{"formula": "B82 Ni2In", "xc": "PW91", "remark": "doubtful", "DOS within ~0.2 eV of E_F [states/eV per atom]": 0.654}
{"formula": "orthorhombic Ti4VCN4", "sg": "Immm", "xc": "rSCAN", "DOS within ~0.2 eV of E_F [states/eV per atom]": 0.460}
{"formula": "monoclinic RuCoSi2", "sg": "P2_1", "xc": "PBEsol", "remark": "doubtful: the average over energy may be far from the value at the Fermi level itself, and can even change the other way", "DOS within ~0.2 eV of E_F [states/eV per atom]": 0.598, "spin polarisation near the Fermi level [%]": -12.57}
{"formula": "monoclinic Fe3NiP4", "sg": "Pm", "case": "+3% axial strain along [100] at fixed cross-section", "xc": "PBEsol", "DOS within ~0.2 eV of E_F [states/eV per atom]": 0.463, "strain energy E_s [meV atom⁻¹]": 12.84, "uniaxial stress (+ tensile, − compressive) [GPa]": 11.98}
{"formula": "InGa", "sg": "Aem2", "case": "-1.2% uniaxial strain along [001]", "xc": "PBEsol+D3(BJ)", "DOS within ~0.2 eV of E_F [states/eV per atom]": 0.239}
{"formula": "VTe2", "case": "isolated sheet, uniaxially strained in-plane by +2.25%, normal to a shortest lattice vector", "xc": "LDA", "remark": "doubtful", "DOS within ~0.2 eV of E_F [states/eV per atom]": 0.722, "spin polarisation near the Fermi level [%]": -13.59}
{"formula": "trigonal NbVC", "sg": "P3m1", "xc": "PBE", "DOS within ~0.2 eV of E_F [states/eV per atom]": 0.572, "average Fermi velocity [10⁵ m/s]": 2.332}
{"formula": "Cu6InSn", "sg": "P4/mmm", "xc": "RPBE", "DOS within ~0.2 eV of E_F [states/eV per atom]": 0.309}
{"formula": "trigonal GaAlNAs", "sg": "P3m1", "case": "[0001], [1-100] shear strain component = +3%", "xc": "PBE", "DOS within ~0.2 eV of E_F [states/eV per atom]": 0.144, "strain energy E_s [meV atom⁻¹]": 1.970, "τ_shear [GPa]": 1.219}
{"formula": "hexagonal Ba2Hf2P3Cl3", "sg": "P-6m2", "xc": "MS2", "DOS within ~0.2 eV of E_F [states/eV per atom]": 0.257}
{"formula": "PbSi4C2Ge3", "sg": "R3m", "case": "+2.4% biaxial strain in the (0001) plane", "xc": "rev-vdW-DF2", "DOS within ~0.2 eV of E_F [states/eV per atom]": 0.200, "strain energy E_s [meV atom⁻¹]": 10.98, "direction-averaged in-plane stress σ_ip (positive for tension) [GPa]": 4.111}
{"formula": "orthorhombic Hf2NTe", "sg": "Pmm2", "xc": "MS2", "DOS within ~0.2 eV of E_F [states/eV per atom]": 0.469, "average Fermi velocity [10⁵ m/s]": 3.817}
{"formula": "hexagonal V3As2Se3", "sg": "P-62m", "xc": "PBE", "DOS within ~0.2 eV of E_F [states/eV per atom]": 0.671, "spin polarisation near the Fermi level [%]": 43.57, "maximum atom-resolved spin moment [μB]": 1.174}
{"formula": "orthorhombic Ag2CuAl2", "sg": "Immm", "case": "-0.5% equibiaxial strain in (001)", "xc": "PBE", "DOS within ~0.2 eV of E_F [states/eV per atom]": 0.295, "strain energy E_s [meV atom⁻¹]": 0.487, "direction-averaged in-plane stress σ_ip (positive for tension) [GPa]": -0.857}
{"formula": "Na2Al2SiSn", "sg": "P4mm", "xc": "revTPSS", "remark": "doubtful", "DOS within ~0.2 eV of E_F [states/eV per atom]": 0.185}
{"formula": "C49 ZrSi2", "xc": "LDA", "DOS within ~0.2 eV of E_F [states/eV per atom]": 0.211}
{"formula": "CuGaO2", "sg": "P4mm", "xc": "optB88-vdW", "DOS within ~0.2 eV of E_F [states/eV per atom]": 0.344, "average Fermi velocity [10⁵ m/s]": 5.296}
{"formula": "β-WB", "sg": "Cmcm", "case": "+1.5% strain applied along the [001] axis", "xc": "r2SCAN", "DOS within ~0.2 eV of E_F [states/eV per atom]": 0.364, "average Fermi velocity [10⁵ m/s]": 7.083, "strain energy E_s [meV atom⁻¹]": 3.089, "uniaxial stress (+ tensile, − compressive) [GPa]": 6.418}
{"formula": "HfVO4", "sg": "P4/mmm", "case": "at 9 GPa", "xc": "PBE", "DOS within ~0.2 eV of E_F [states/eV per atom]": 0.271, "spin polarisation near the Fermi level [%]": 100, "maximum atom-resolved spin moment [μB]": 1.219}
{"formula": "trigonal ordered Sn1.5Si0.5C", "sg": "P3m1", "case": "(0001) biaxial strain, ε_∥ = +2.4%, ε_⊥ = 0", "xc": "LDA", "DOS within ~0.2 eV of E_F [states/eV per atom]": 0.330}
{"formula": "rhombohedral ordered Hf0.25Ti0.75N", "sg": "R-3m", "xc": "PW91", "DOS within ~0.2 eV of E_F [states/eV per atom]": 0.390}
{"formula": "hexagonal Hg", "sg": "P6/mmm", "xc": "PBE", "DOS within ~0.2 eV of E_F [states/eV per atom]": 0.189, "average Fermi velocity [10⁵ m/s]": 11.40}
{"formula": "monoclinic ordered CoNiGe0.5Si1.5", "sg": "Pm", "case": "in the Pt2Ni2GeSi3 lattice", "xc": "PBE", "DOS within ~0.2 eV of E_F [states/eV per atom]": 0.422}
{"formula": "Si4CGe3", "sg": "Amm2", "case": "-0.8% uniaxial strain along [010]", "xc": "GFN1-xTB (tight binding)", "DOS within ~0.2 eV of E_F [states/eV per atom]": 0.159, "strain energy E_s [meV atom⁻¹]": 0.514, "uniaxial stress (+ tensile, − compressive) [GPa]": -1.022}